DFT results

At the r2SCAN on HSE06 geometries level, Sr on Hf's site next to a vacancy of O in HfZrO4 (Pc) (polar orthorhombic phase, Hf and Zr in alternate (001) planes, charge +1, spin 1/2, on the O site with 2 Hf and 1 Zr at a mean 2.11 Å, about C1 symmetry, nucleus: Sr with 7 O at 2.30 to 2.72 Å, part of the defect, 2.65 Å from the atom with the most spin) (remark: this charge is never the stable one) shows an electric quadrupole coupling constant of strontium-87 of -121 MHz and a net unpaired spin inside the atomic Voronoi polyhedron of 0.007 electrons. At the PBEsol on HSE06 geometries level, Al on Ti's site next to F on O's site in tetragonal SrTiO3 (I4/mcm) (charge +1, spin 1/2, on the O site with 4 Sr and 2 Ti at a mean 2.49 Å, about C1 symmetry, nucleus: Sr with 11 O at 2.68 to 2.82 Å and 1 F at 2.94 Å, 2.72 Å from the atom with the most spin) (remark: some of the distortion may be the host's own; the sign means little, as η is near 1) shows an electric quadrupole coupling constant of strontium-87 of 14.4 MHz. At the DD-PBE0 on HSE06 geometries level, a Ta atom occupying a Hf lattice site next to a Sr atom occupying a Hf lattice site (Ta(Hf)–Sr(Hf)) in ferroelectric orthorhombic hafnium(IV) oxide (charge 0, spin 1/2, about C1 symmetry, nucleus: Sr with 8 O at 2.31 to 3.05 Å, part of the defect, 2.32 Å from the atom with the most spin) (remark: this charge is never the stable one; the electron may be partly the host's own; the sign means little, as η is near 1) shows an electric quadrupole coupling constant of strontium-87 of -40.6 MHz.